Calculated properties

We ran r2SCAN on GaAl2As2Sb [I-4m2] (at 1.5 GPa) and found that its relative volume change is -2.122 %. When KHSe [I4mm] is calculated with r2SCAN+rVV10, the CBM effective mass is 0.40 mₑ. We ran PBEsol on Ca2Rh3In [R-3m] and found that its bulk modulus B0 is 114 GPa. When Hf2Ti3ZrN6 [P-3m1] is calculated with PBEsol, the mean atomic volume is 10.5 Å^3/atom. We ran r2SCAN on Li4MgN2 [R-3m] (remark: doubtful) and found that its directionally averaged hole effective mass (harmonic mean) is 1.571 mₑ. When ordered In0.5Al0.5P0.75As0.25 [P3m1] is calculated with PBEsol, the lowest zone-centre optic mode frequency (negative when imaginary) is 41.53 cm-1. When NaC2S2 [C2/m] is calculated with r2SCAN, the lowest zone-centre optic mode frequency (negative when imaginary) is 63.16 cm-1, the average electronic part of the relative permittivity is 4.322 and the zero-frequency electronic refractive index (directional average) is 2.079. When ScZn3InO6 [R3m] is calculated with HSE12s+SOC, the calculated Eg is 3.43 eV.